| formula | space group | case | theory | result |
|---|---|---|---|---|
| SrLaCr2O6 | P1 | - | r2SCAN+U | maximum local magnetic moment 2.26 μB; magnetization 0.00 T |
| K2FeAuF6 | Fm-3m | transition: Néel | r2SCAN+U fit to orders, Monte Carlo | Néel temperature from energy mapping 30 K |
| K2LiRhCl6 | C2/m | - | r2SCAN+rVV10 | ρ 2.83 g/cm^3; E_hull (compound itself excluded from the hull) -7 meV/atom; cohesive energy 3.46 eV per atom |
| MgCd3B4O10 | P1 | - | r2SCAN meta-GGA | ρ 4.86 g/cm^3; cohesive energy 5.46 eV per atom |
| LiInSe2 | R-3m | - | r2SCAN meta-GGA | optical dielectric constant calculated with r2SCAN 7.30 |
| CaCoAs | Pnma | - | r2SCAN meta-GGA | average volume per atom 19.3 Å^3/atom |
| Ni5SnSi3P | Cmc21 | - | r2SCAN meta-GGA | ρ 6.75 g/cm^3; E_hull (compound itself excluded from the hull) 20 meV/atom; cohesive energy 4.82 eV per atom; density of states at the Fermi energy 0.27 per eV per atom |
| LuW2B6 | P6/mmm | - | r2SCAN meta-GGA | ρ 12.13 g/cm^3; cohesive energy 6.77 eV per atom; density of states at the Fermi energy 0.42 per eV per atom |